Calculated properties

* low-density a-InGaZnO4 (ρ = 5.24 g/cm³), O atom (bonded to 1 In and 2 Ga at 1.81 to 2.20 Å), undefected host, quenched structure no. 4: LAK on r²SCAN geometries (remark: such values missed their lab check; a learned potential made the glass) ¹⁷O quadrupolar coupling constant C_Q 4.82 MHz
* In2O3 in the amorphous phase, O atom (bonded to 4 In; 3.15 Å from the defect) at an O vacancy holding two H (charge 0; as two H on metals; the missing O was bonded to 4 In; nearest metals In at 2.0 Å, In at 2.1 Å, In at 2.9 Å, In at 3.2 Å and In at 3.6 Å): r2SCAN (remark: such values missed their lab check; a learned potential made the glass; the structure isn't a minimum in HSE06) ¹⁷O quadrupolar coupling constant C_Q -1.45 MHz, η (EFG) 0.29
* amorphous In-Ga-Zn oxide (In:Ga:Zn = 2:1:1), O atom (bonded to 2 In and 1 Ga; 2.04 Å from the defect) at interstitial H (charge -1; as a hydroxyl; nearest metals Ga at 2.4 Å, In at 2.5 Å, In at 2.6 Å, Zn at 2.7 Å and In at 3.0 Å): r2SCAN (remark: such values missed their lab check; a learned potential made the glass; it may ionize in a larger cell; metals trap two of the electrons, and in HSE06 such forms are almost never as stable as charge +1) ¹⁷O quadrupolar coupling constant C_Q 4.94 MHz, η (EFG) 0.41
* amorphous oxide of In and Zn in the atomic ratio 1:5, O atom (bonded to 2 In and 3 Zn at 1.99 to 2.60 Å), undefected host, quenched structure no. 1: LAK on r²SCAN geometries (remark: such values missed their lab check; a learned potential made the glass; the sign means little, as η is near 1) ¹⁷O quadrupolar coupling constant C_Q -2.75 MHz
* amorphous InGaZnO_x (In/Ga/Zn molar ratio 4/1/1), O atom (bonded to 3 In and 1 Ga at 1.86 to 2.59 Å), undefected host, quenched structure no. 4: LAK on r²SCAN geometries (remark: such values missed their lab check; a learned potential made the glass) ¹⁷O quadrupolar coupling constant C_Q -3.04 MHz
* amorphous InGaZnO_x (In/Ga/Zn molar ratio 1/3/2), O atom (bonded to 2 Ga and 1 Zn at 1.82 to 1.96 Å), undefected host, quenched structure no. 7: r2SCAN (remark: such values missed their lab check; a learned potential made the glass) ¹⁷O quadrupolar coupling constant C_Q 5.78 MHz, η (EFG) 0.65
* amorphous oxide of Ga and Zn in the atomic ratio 5:1, O atom (bonded to 3 Ga at 1.89 to 2.00 Å), undefected host, quenched structure no. 1: r2SCAN (remark: such values missed their lab check; a learned potential made the glass) ¹⁷O quadrupolar coupling constant C_Q 5.67 MHz, η (EFG) 0.45
* amorphous InGaZnO_x (In/Ga/Zn molar ratio 3/2/1), O atom (bonded to 1 In and 2 Ga; 2.68 Å from the defect) at an O vacancy (charge 0; the missing O was bonded to 3 In and 1 Ga; nearest metals In at 1.4 Å, Ga at 2.1 Å, In at 2.3 Å, In at 2.6 Å and Zn at 3.3 Å): r2SCAN (remark: such values missed their lab check; a learned potential made the glass; it may ionize in a larger cell; the sign means little, as η is near 1) ¹⁷O quadrupolar coupling constant C_Q -5.13 MHz, η (EFG) 0.97
* amorphous oxide of In and Ga in the atomic ratio 3:1, O atom (bonded to 4 In at 2.10 to 2.45 Å), undefected host, quenched structure no. 4: r²SCAN with semicore states (remark: such values missed their lab check; a learned potential made the glass) ¹⁷O quadrupolar coupling constant C_Q 4.55 MHz
* amorphous In-Ga-Zn oxide (In:Ga:Zn = 2:1:2), O atom (bonded to 1 In, 1 Ga and 1 Zn; 3.28 Å from the defect) at an O vacancy holding one H (charge +1; as H on metal; the missing O was bonded to 3 In and 1 Ga; nearest metals Ga at 1.8 Å, In at 2.4 Å, In at 2.5 Å, In at 2.5 Å and Ga at 3.6 Å): r2SCAN (remark: such values missed their lab check; a learned potential made the glass) ¹⁷O quadrupolar coupling constant C_Q 4.38 MHz, η (EFG) 0.13
* amorphous InGaZnO_x (In/Ga/Zn molar ratio 2/1/3), O atom (bonded to 3 In and 1 Ga; 2.75 Å from the defect) at an O vacancy holding two H (charge 0; as two H on metals; the missing O was bonded to 1 In and 2 Zn; nearest metals Zn at 2.2 Å, In at 2.2 Å, Zn at 2.4 Å, In at 2.9 Å and Zn at 3.2 Å): LAK on r²SCAN geometries (remark: such values missed their lab check; a learned potential made the glass; the sign means little, as η is near 1) ¹⁷O quadrupolar coupling constant C_Q -2.83 MHz
* amorphous oxide of In and Ga in the atomic ratio 1:1, O atom (bonded to 1 In and 2 Ga; 3.66 Å from the defect) at interstitial H (charge -1; as H on metal; nearest metals In at 1.8 Å, Ga at 2.3 Å, Ga at 2.9 Å, In at 3.0 Å and Ga at 3.2 Å): HSE06 on r²SCAN geometries (remark: such values missed their lab check; a learned potential made the glass; usually not the lowest form at this charge) ¹⁷O quadrupolar coupling constant C_Q 5.47 MHz
* amorphous Ga2O3, O atom (bonded to 3 Ga; 2.94 Å from the defect) at an O vacancy holding one H (charge -1; as H on metal; the missing O was bonded to 3 Ga; nearest metals Ga at 1.3 Å, Ga at 1.8 Å, Ga at 2.5 Å, Ga at 3.0 Å and Ga at 3.1 Å): HSE06 on r²SCAN geometries (remark: such values missed their lab check; a learned potential made the glass; metals trap two of the electrons, and in HSE06 such forms are almost never as stable as charge +1) ¹⁷O quadrupolar coupling constant C_Q 5.32 MHz
* amorphous InGaZnO_x (In/Ga/Zn molar ratio 10/1/1), O atom (bonded to 3 In and 1 Zn; 3.20 Å from the defect) at an O vacancy (charge +2; the missing O was bonded to 3 In; nearest metals In at 1.9 Å, In at 2.2 Å, In at 2.6 Å, In at 3.5 Å and In at 3.7 Å): HSE06 on r²SCAN geometries (remark: such values missed their lab check; a learned potential made the glass; the structure isn't a minimum in HSE06; includes a lasting rearrangement of the glass) ¹⁷O quadrupolar coupling constant C_Q -3.16 MHz
* amorphous InGaZnO_x (In/Ga/Zn molar ratio 4/2/3), O atom (bonded to 1 In and 2 Zn; 3.69 Å from the defect) at an O vacancy holding one H (charge -1; as H on metal; the missing O was bonded to 3 In; nearest metals In at 1.7 Å, In at 2.1 Å, In at 2.3 Å, Ga at 3.0 Å and Zn at 3.1 Å): r2SCAN (remark: such values missed their lab check; a learned potential made the glass; it may ionize in a larger cell; metals trap two of the electrons, and in HSE06 such forms are almost never as stable as charge +1) ¹⁷O quadrupolar coupling constant C_Q 4.72 MHz, η (EFG) 0.46
* amorphous oxide of In and Zn in the atomic ratio 1:2, O atom (bonded to 2 In and 2 Zn; 2.87 Å from the defect) at an O vacancy holding two H (charge 0; as two H on metals; the missing O was bonded to 4 In; nearest metals In at 2.3 Å, In at 2.6 Å, In at 2.6 Å, In at 2.8 Å and Zn at 3.0 Å): r2SCAN (remark: such values missed their lab check; a learned potential made the glass; the sign means little, as η is near 1) ¹⁷O quadrupolar coupling constant C_Q -2.61 MHz, η (EFG) 0.98
* amorphous InGaZnO_x (In/Ga/Zn molar ratio 1/2/1), O atom (bonded to 1 In, 1 Ga and 1 Zn; 3.16 Å from the defect) at interstitial H (charge -1; as a hydroxyl; nearest metals Ga at 2.5 Å, Ga at 2.6 Å, Zn at 2.6 Å, In at 2.8 Å and Ga at 2.8 Å): LAK on r²SCAN geometries (remark: such values missed their lab check; a learned potential made the glass; it may ionize in a larger cell; metals trap two of the electrons, and in HSE06 such forms are almost never as stable as charge +1; the sign means little, as η is near 1) ¹⁷O quadrupolar coupling constant C_Q -3.91 MHz
* amorphous In-Zn oxide (In:Zn = 1:3), O atom (bonded to 2 In and 2 Zn; 2.89 Å from the defect) at an O vacancy (charge 0; the missing O was bonded to 2 In and 2 Zn; nearest metals Zn at 1.6 Å, Zn at 1.8 Å, In at 1.9 Å, In at 2.8 Å and Zn at 2.9 Å): HSE06 on r²SCAN geometries (remark: such values missed their lab check; a learned potential made the glass) ¹⁷O quadrupolar coupling constant C_Q -3.14 MHz
* amorphous InGaZnO_x (In/Ga/Zn molar ratio 3/1/2), O atom (bonded to 2 In, 1 Ga and 1 Zn at 1.92 to 2.31 Å), undefected host, quenched structure no. 4: r2SCAN (remark: such values missed their lab check; a learned potential made the glass; the sign means little, as η is near 1) ¹⁷O quadrupolar coupling constant C_Q 2.61 MHz, η (EFG) 0.95
* amorphous InGaZnO_x (In/Ga/Zn molar ratio 1/4/1), O atom (bonded to 1 In and 2 Ga; 2.89 Å from the defect) at interstitial H (charge -1; as H on metal; nearest metals Ga at 1.6 Å, Ga at 2.2 Å, Ga at 3.2 Å, Ga at 3.3 Å and In at 3.4 Å): r2SCAN (remark: such values missed their lab check; a learned potential made the glass; usually not the lowest form at this charge; includes a lasting rearrangement of the glass) ¹⁷O quadrupolar coupling constant C_Q 4.99 MHz, η (EFG) 0.50
* amorphous InGaZnO_x (In/Ga/Zn molar ratio 5/1/3), O atom (bonded to 2 In and 2 Zn at 1.98 to 2.38 Å), undefected host, quenched structure no. 1: r2SCAN (remark: such values missed their lab check; a learned potential made the glass) ¹⁷O quadrupolar coupling constant C_Q 5.40 MHz, η (EFG) 0.10